{"formula": "MgZnGe2O6", "sg": "R3, #146", "xc": "r2SCAN meta-GGA", "remark": "doubtful: it includes the strain energy of another functional's geometry", "energy of formation [eV per atom]": -2.1}
{"formula": "Ti-Cr-Ga-Al compound Ti3CrGaAl11", "sg": "P4mm, #99", "xc": "DFT (PBE)", "largest spin moment on one atom [μB]": 2.170}
{"formula": "Ni-Ag-Sn compound Ni3Ag3Sn2", "sg": "Pmm2, #25", "case": "ε_[001] = +1.6%, uniaxial", "xc": "DFT-LDA", "density of states within about 0.2 eV of the Fermi level [states/eV per atom]": 0.619}
{"formula": "ordered ZnSe0.5Te0.5", "sg": "P3m1, #156", "xc": "r2SCAN meta-GGA", "volume [Å³ per atom]": 25}